## the (111) twin boundary in monoclinic HfO2
DFT-r2SCAN results
remark: from thin grains and few k-points, so it can be tenths of an eV off; the two grains' band edges are offset, which narrows the gap
topmost occupied level with respect to the bulk VBM: 0.24 eV
lowest unoccupied level with respect to the bulk conduction band bottom: 0.15 eV

## Σ3 (55-7)/(-1-13)[1-10] asymmetric tilt boundary in a diamond-cubic Si bicrystal
DFT-r2SCAN results
remark: from thin grains and few k-points, so it can be tenths of an eV off; a lower structure may exist; the boundary was relaxed in a higher electronic state
topmost occupied level with respect to the bulk VBM: -0.16 eV
lowest unoccupied level with respect to the bulk conduction band bottom: -0.27 eV

## Σ3 (110) twist grain boundary in rock-salt MgO
DFT-PBEsol results
remark: from thin grains and few k-points, so it can be tenths of an eV off; the two grains' band edges are offset, which narrows the gap
topmost occupied level with respect to the bulk VBM: 0.24 eV
lowest unoccupied level with respect to the bulk conduction band bottom: -1.35 eV

## Σ15 (5-12)[11-2] symmetric tilt grain boundary in diamond-cubic C
DFT-PBEsol results
remark: from thin grains and few k-points, so it can be tenths of an eV off; a lower structure may exist
topmost occupied level with respect to the bulk VBM: -0.25 eV
lowest unoccupied level with respect to the bulk conduction band bottom: -0.16 eV